First-principles data

Crystal; Symmetry; Case; Theory; Remark; Result
InBi; P6̄m2, hexagonal; (112̄0) surface, slab thickness = 15.4 Å; optPBE-vdW; -; density of states within about 0.2 eV of the Fermi level 0.450 states/eV per atom
MgZrPd2; -; (110) film, about 9 Å thick, with Ga for the outermost Mg; HSE06; doubtful; density of states within about 0.2 eV of the Fermi level 0.444 states/eV per atom
NbPtSi; Pnma, orthorhombic; (110) surface, slab thickness = 4.9 Å; EV93; -; density of states within about 0.2 eV of the Fermi level 0.616 states/eV per atom
paramontroseite VO₂; -; (100) surface, slab thickness = 18.5 Å; r2SCAN+rVV10; -; "density of states within about 0.2 eV of the Fermi level 0.292 states/eV per atom; spin polarisation near the Fermi level 100 %; largest spin moment on one atom 1.000 μB"
Fe₃Ge₂; R3̄m, rhombohedral; (101̄1) surface, slab thickness = 8.3 Å; r²SCAN; -; "density of states within about 0.2 eV of the Fermi level 0.559 states/eV per atom; spin polarisation near the Fermi level -14.15 %; largest spin moment on one atom 2.914 μB"
BaMgIn₃; -; thin (100)-oriented layer, around 7 angstroms thick, outermost indium swapped out for gallium; PBEsol; -; density of states within about 0.2 eV of the Fermi level 0.648 states/eV per atom
SrNi₂P₂; I4/mmm, tetragonal; -; r²SCAN; -; density of states within about 0.2 eV of the Fermi level 0.595 states/eV per atom
Y₃IrPd₂Al₃; P6̄2m, hexagonal; -; PBEsol; -; "density of states within about 0.2 eV of the Fermi level 0.671 states/eV per atom; shear modulus (Hill average) 31.88 GPa; Young's modulus (Hill average) 87.12 GPa; elastic constant C11 139.5 GPa; elastic constant C12 79.15 GPa; elastic constant C13 101.1 GPa"
TaPd; P4/nmm, tetragonal; (100) surface, slab thickness = 8.2 Å; PBEsol; -; density of states within about 0.2 eV of the Fermi level 1.061 states/eV per atom
AlB₂; P6/mmm, hexagonal; (112̄0) surface, slab thickness = 6.0 Å; HSE06; -; density of states within about 0.2 eV of the Fermi level 0.184 states/eV per atom
WTi₃C₄; I4/mmm, tetragonal; (100) surface, slab thickness = 6.4 Å; HSE06; -; density of states within about 0.2 eV of the Fermi level 0.182 states/eV per atom
Sc2Sb; -; (101) film, about 7 Å thick; v2-sregTM; -; density of states within about 0.2 eV of the Fermi level 1.216 states/eV per atom